Computed values

When Ge6TeSe5 [Cm, no. 8] is calculated with SevenNet-0 (machine-learned potential), the volume is 25.3 Å³ per atom.

When a (100) slab of V7Si [I4/mmm, no. 139] (4.2 Å thick film) is calculated with MACE-MPA-0 (machine-learned potential), the surface energy is 2.30 J/m².

When Cd6S4TeSe [C2, no. 5] is calculated with PET-OMAD-S+D3(BJ) (machine-learned potential), the elastic Debye temperature is 275.5 K.

We ran PBEsol on YScSi3Ge3 [C2/m, no. 12] and found that its theoretical band gap is 0.00 eV.

When a neutral vacancy on the F sublattice (site 2 of 3) in CsSc2F7 [Cmmm, no. 65] (30-site supercell, all Δμ = 0 relative to the elemental phases) is calculated with r²SCAN+D3(BJ) (remark: doubtful: it includes the strain energy of another functional's geometry), the formation energy is 6.95 eV.

We ran r2SCAN on Na on a lattice site in hcp silver [P63/mmc, no. 194] (site fraction 1/36) and found that its density of states within about 0.4 eV of the Fermi level is 0.262 states/eV per atom.

We ran r2SCAN on a (110) slab of MoNi2Zn [P4/mmm, no. 123] (9.3 Å thick film) and found that its work function is 4.52 eV.

We ran BEEF-vdW on Cu substituting for Ru (site 2 of 3) in Ru5Rh2Al7 [P2/m] (1 in 10) and found that its substitution energy is 0.28 eV.

When a (110) slab of Ta3Nb4Rh [P4/mmm, no. 123] (9.2 Å thick film) is calculated with HSE06, the work function is 4.61 eV.

We ran MACE-MPA-0 (machine-learned potential) on a neutral Fe vacancy (site 1 of 3) in Sr4Fe3IrSi4 [P-4m2] (24-atom cell, from the pure elements) and found that its formation energy is 0.92 eV.

When a neutral vacancy on the W sublattice in WSi5C6 [Pmm2, no. 25] (48 atoms per supercell) is calculated with HSE06, the density of states within about 0.4 eV of the Fermi level is 0.136 states/eV per atom.

When an Al-for-Ge substitution in a sheet of germanium monoxide (Al doping level: 6.25%) is calculated with HSE06 (remark: doubtful), the electron affinity is 2.88 eV.

We ran HSE06 on a Li-for-Pd substitution in SrPdAg4 [P-6m2, no. 187] (site fraction 1/6) and found that its density of states within about 0.4 eV of the Fermi level is 0.282 states/eV per atom.

We ran r2SCAN on a vanadium-for-In substitution in A15 Nb3In (site fraction 1/8) and found that its substitution energy is -0.22 eV.

When La3MnInS7 [P63] is calculated with B1WC (remark: not the ground state), the largest spin moment on one atom is 4.393 μB.

When a slab model of the (100) surface of MoFePtNi (~7 Å thick) is calculated with PBEsol+DMFT, the largest lasting moment of a d shell in the paramagnet is 2.441 μB and the largest instantaneous moment of a d shell is 2.708 μB.